Simulation summary

| Crystal | Space group | Case | Method | Remark | Result |
|---|---|---|---|---|---|
| PbScIO6 | P312 | - | PBEsol | - | calculated widest gap near the Fermi level 1.688 eV; calculated gap between filled and empty levels 1.688 eV |
| Fe2Zr4As3 | Amm2 | - | v2-sregTM | - | net moment 0.41 μB/atom |
| Sn12SrNa10 | I-43m | point defect Mg_Na (4-fold site), 1 of 20 replaced | r2SCAN | - | lattice constant a 11.22 Å; mean distance from the doped site to its 4 nearest neighbours 3.011 Å; change in volume per atom -1.115 % |
| GdO2(010) | C2/m | 5.8 Å thick film | HISS | - | largest spin moment on one atom 6.928 μB |
| Hg2Cd2MgTe5 | Cm | point defect Sb_Cd (site 2 of 2), 1 of 6 replaced | PBEsol | doubtful | net spin moment of the cell 0.111 μB; largest spin moment on one atom 0.035 μB |
| LaPdIn2 | Cmcm | (001) surface, 7.5 Å film | r2SCAN | - | density of states within about 0.2 eV of the Fermi level 0.769 states/eV per atom |
| Fe2P2O7 (ferrous pyrophosphate) | C2/m | - | LDA+U | - | net moment 0.73 μB/atom |
| double perovskite ReCoBa2O6 | - | point defect Fe_Co, 1 of 4 replaced | r2SCAN | not the ground state; doubtful | substitution energy -0.64 eV |
| Nb3TiZr2N6 | P3m1 | neutral point defect Vac_Zr (site 1 of 2), relative to the pure elements, supercell of 48 atoms | r2SCAN | - | defect formation energy 3.03 eV |
| BiMnMg14 | P-6m2 | neutral point defect Vac_Mg (next to 2 Bi and 10 Mg), 32-atom supercell | PBEsol | - | density of states within about 0.4 eV of the Fermi level 0.490 states/eV per atom; spin polarisation near the Fermi level -15.89 %; net spin moment of the cell 6.775 μB; largest spin moment on one atom 3.792 μB |
| Ba2GaAsP | Pmmn | neutral Ga-on-As antisite, 30-atom cell | LDA | - | density of states within about 0.4 eV of the Fermi level 0.372 states/eV per atom |
| Mg3WO6 | P21/c | Ta substituting for W, 1 in 4 | DSH | - | calculated widest gap near the Fermi level 4.049 eV; net spin moment of the cell 1 μB; largest spin moment on one atom 0.370 μB |
| ZnPVO5 | C2/c | neutral P-on-V antisite, 32-atom cell, from the pure elements | PBEsol | doubtful: the cell's symmetry or starting geometry may have kept it from a lower structure | defect formation energy 4.50 eV |
| TiIr2In | P4/mmm | neutral N interstitial, 32-atom cell, from the pure elements | LDA | doubtful: it includes the strain energy of another functional's geometry | defect formation energy -1.32 eV |
| tetragonal WO3 | P4/ncc | Er substituting for W, 12.5% Er | PBEsol | - | net spin moment of the cell 6 μB; largest spin moment on one atom 3.123 μB |
| Pt8Co(100) | I4/mmm | 16.5 Å thick film | PBEsol | - | net moment 0.43 μB/atom |